Simulation summary

| Formula | System | Functional | Remark | Result |
|---|---|---|---|---|
| a Si dangling bond (backed by two Si and one O) with added H near the interface of HfO2/nitrided SiO2 on Si(001) | 0.4 Å into the Si from interface 4, the lower (001) face of Si against SiO2 | DFT-r2SCAN | one site in one model; a lower structure may be missing; the same calculation in HSE06 missed its lab check | passivation reaction energy ΔEr (products minus reactants, H2 molecules as the atom reservoir, EF at mid-gap of Si) -1.33 eV |
| a Ga vacancy with added H near the interface of amorphous Al2O3 on amorphous InGaZnO4 | 2.2 Å into the amorphous InGaZnO4 from interface 1 | HISS | one site in one model; includes a wider rearrangement of the stack; the passivant doesn't stay bonded at the defect; its depth differs with its charge; not checked against measurements | energy change on passivation, atoms exchanged with H2 molecules, Fermi level at midgap of amorphous InGaZnO4 (negative if exothermic) -2.47 eV |
| V_O–2H complex near the a-SiO2/a-InGaZnO4 interface in model 2 | 1.3 angstroms inside the InGaZnO4 (amorphous) from interface 2 | DFT-r2SCAN | one site in one model; a lower structure may be missing; the passivant doesn't stay bonded at the defect; an unsure charge correction; not checked against measurements | energy change on passivation, atoms exchanged with H2 molecules, Fermi level at midgap of amorphous InGaZnO4 (negative if exothermic) -2.42 eV |
| Sn on Ga's site with added H near the interface of amorphous HfO2 on amorphous InGaZnO4 | 6.2 Å into the amorphous InGaZnO4 from interface 1 | HISS | one site in one model; not checked against measurements | energy change on passivation, atoms exchanged with H2 molecules, Fermi level at midgap of amorphous InGaZnO4 (negative if exothermic) -1.84 eV |
| magnesium on the zinc site with added hydrogen near the interface of a-HfO2 on a-InGaZn4O7 | 2.3 angstroms inside the InGaZn4O7 (amorphous) from interface 1 | HISS | one site in one model; not checked against measurements | energy change on passivation, atoms exchanged with H2 molecules, Fermi level at midgap of amorphous InGaZn4O7 (negative if exothermic) -2.29 eV |
| V_O–2H complex near the interface of a-Al2O3 on a-InGa3Zn2O8 | 2.6 angstroms inside the InGa3Zn2O8 (amorphous) from interface 1 | HISS | one site in one model; includes a wider rearrangement of the stack; a lower structure may be missing; the passivant doesn't stay bonded at the defect; an unsure charge correction; its depth differs with its charge; not checked against measurements | energy change on passivation, atoms exchanged with H2 molecules, Fermi level at midgap of amorphous InGa3Zn2O8 (negative if exothermic) -3.76 eV |
| Si dangling bond (backed by three O) with added H near the interface of nitrided SiO2 on Si0.75Ge0.25(110) strained to Si | 6.1 angstroms inside the SiO2 (amorphous) from interface 1 | DFT-r2SCAN | one site in one model; a lower structure may be missing; the same calculation in HSE06 missed its lab check | ΔE_rxn for passivation at EF = (EC + EV)/2 of Si0.75Ge0.25 (molecular H2 reservoir, negative = exothermic) -1.88 eV |
| SiO2/Si(110) | Si dangling bond (backed by three Si, a centre of the Pb family) with added H near the interface, at a depth of 0.8 Å in the Si from interface 2 | HISS | one site in one model; a lower structure may be missing; the same calculation in HSE06 missed its lab check | passivation reaction energy ΔEr (products minus reactants, H2 molecules as the atom reservoir, EF at mid-gap of Si) -1.16 eV |
| aluminum on the gallium site with added hydrogen near the interface of a-HfO2 on a-InGa3Zn2O8 | 1.1 angstroms inside the InGa3Zn2O8 (amorphous) from interface 1 | DFT-r2SCAN | one site in one model; not checked against measurements | energy change on passivation, atoms exchanged with H2 molecules, Fermi level at midgap of amorphous InGa3Zn2O8 (negative if exothermic) -1.77 eV |
| aluminum on the zinc site with added hydrogen near the interface of a-Al2O3 on a-InGaZn4O7 | 6.7 angstroms inside the InGaZn4O7 (amorphous) from interface 1 | HISS | one site in one model; not checked against measurements | energy change on passivation, atoms exchanged with H2 molecules, Fermi level at midgap of amorphous InGaZn4O7 (negative if exothermic) -1.66 eV |
| hafnium on the indium site with added hydrogen near the interface of a-HfO2 on a-In2O3 | 3.0 angstroms inside the In2O3 (amorphous) from interface 1 | DFT-r2SCAN | one site in one model; not checked against measurements | energy change on passivation, atoms exchanged with H2 molecules, Fermi level at midgap of amorphous In2O3 (negative if exothermic) -1.91 eV |
| a Si dangling bond (backed by three Si) with added H near the interface of Si2N2O on Si(001) | 1.0 Å into the Si from interface 2 | DFT-r2SCAN | one site in one model; a lower structure may be missing; the same calculation in HSE06 missed its lab check | passivation reaction energy ΔEr (products minus reactants, H2 molecules as the atom reservoir, EF at mid-gap of Si) -0.98 eV |
| an O vacancy with added H near the interface of amorphous HfO2 on amorphous In3GaZn2O8 | 2.0 Å into the amorphous HfO2 from interface 1 | DFT-r2SCAN | one site in one model; a lower structure may be missing; the passivant doesn't stay bonded at the defect; its depth differs with its charge; not checked against measurements | energy change on passivation, atoms exchanged with H2 molecules, Fermi level at midgap of amorphous In3GaZn2O8 (negative if exothermic) -1.04 eV |
| regular As-As bond with added H near the interface of Al2O3 on As-terminated In0.5Ga0.5As(001) | 1.2 Å into the In0.5Ga0.5As from its upper (001) interface with Al2O3, arsenic-terminated (interface 1) | DFT-r2SCAN | one site in one model; includes a wider rearrangement of the stack; not checked against measurements | ΔE_rxn for passivation at EF = (EC + EV)/2 of In0.5Ga0.5As (molecular H2 reservoir, negative = exothermic) -0.30 eV |
| an O vacancy with added 2 H near the interface of amorphous Al2O3 on amorphous In3GaZn2O8 | 6.7 Å into the amorphous In3GaZn2O8 from interface 2 | DFT-HSE06 | one site in one model; the defect moves or rebonds away from this site; a lower structure may be missing; the passivant doesn't stay bonded at the defect; an unsure charge correction; not checked against measurements | energy change on passivation, atoms exchanged with H2 molecules, Fermi level at midgap of amorphous In3GaZn2O8 (negative if exothermic) -2.83 eV |
| an O dangling bond (backed by two Al) with added H near the interface of amorphous Al2O3 on monolayer MoS2 | 1.2 Å into the amorphous Al2O3 from interface 1 | r2SCAN+rVV10 | one site in one model; a lower structure may be missing; not checked against measurements | passivation reaction energy (negative if exothermic) exchanging atoms with H2 molecules (Fermi level at mid-gap of monolayer MoS2) -2.22 eV |
| a Si vacancy with added 2 H near the interface of SiO2 on 4H-SiC(11-20) | 2.3 Å into the 4H-SiC from interface 1 | HISS | one site in one model; the defect moves or rebonds away from this site; a broken-symmetry spin state; not checked against measurements | ΔEr for passivation at EF = (Ec + Ev)/2 of 4H-SiC (atoms exchanged with H2 molecules, negative = exothermic) -2.62 eV |
| N dangling bond (backed by two Si) with added H near the interface of SiO2 on Si3N4 | 4.4 angstroms inside the Si3N4 (amorphous) from interface 1 | DFT-HSE06 | one site in one model; a lower structure may be missing; not checked against measurements | energy change on passivation, atoms exchanged with H2 molecules, Fermi level at midgap of amorphous Si3N4 (negative if exothermic) -1.69 eV |
| an O vacancy with added 2 H near the interface of amorphous Al2O3 on bixbyite In2O3(001) | 1.2 Å into the amorphous Al2O3 from interface 1 | DFT-r2SCAN | one site in one model; a lower structure may be missing; the passivant doesn't stay bonded at the defect; includes a wider rearrangement of the stack; its depth differs with its charge; not checked against measurements | ΔE_rxn of passivation at EF = (Ec + Ev)/2 of bixbyite In2O3 (reference: H2 molecules, negative = exothermic) -2.43 eV |
| a Si dangling bond (backed by two O and one Ge) with added H near the interface of SiO2 on Ge(001) | 1.1 Å into the amorphous SiO2 from interface 2 | HISS | one site in one model; a lower structure may be missing; the same calculation in HSE06 missed its lab check | passivation reaction energy ΔEr (products minus reactants, H2 molecules as the atom reservoir, EF at mid-gap of Ge) -0.73 eV |
| O vacancy with added H near the interface of amorphous HfO2 on monolayer WSe2 | 2.0 angstroms inside the HfO2 (amorphous) from interface 1 | HISS | one site in one model; the defect moves or rebonds away from this site; includes a wider rearrangement of the stack; a lower structure may be missing; the passivant doesn't stay bonded at the defect; a nearby site is lower; a lower state of another sort isn't counted; an unsure charge correction; not checked against measurements | passivation reaction energy (negative if exothermic) exchanging atoms with H2 molecules (Fermi level at mid-gap of monolayer WSe2) -0.38 eV |